Within DFT (LDA), the (1 1 0) tetragonal In2GeTe surface in I-42d, #122 (d_slab = 6.8 Å) is found to have a calculated direct band gap of 0.458 eV.